r²SCAN+SOC gives p-type conduction in SrSc2O4 (Pnma, #62) a Seebeck coefficient at 900 K and a carrier concentration of 1e+18 cm⁻³ of 806 μV/K, a Seebeck coefficient at 900 K and a carrier concentration of 1e+19 cm⁻³ of 608 μV/K, a Seebeck coefficient at 900 K and a carrier concentration of 1e+20 cm⁻³ of 410 μV/K and a Seebeck coefficient at 900 K and a carrier concentration of 1e+21 cm⁻³ of 216 μV/K.

HSE06+SOC gives electrons in CaMgNiH4 (P213) a Seebeck coefficient at 900 K and a carrier concentration of 1e+18 cm⁻³ of -818 μV/K, a Seebeck coefficient at 900 K and a carrier concentration of 1e+19 cm⁻³ of -620 μV/K, a Seebeck coefficient at 900 K and a carrier concentration of 1e+20 cm⁻³ of -422 μV/K and a Seebeck coefficient at 900 K and a carrier concentration of 1e+21 cm⁻³ of -226 μV/K.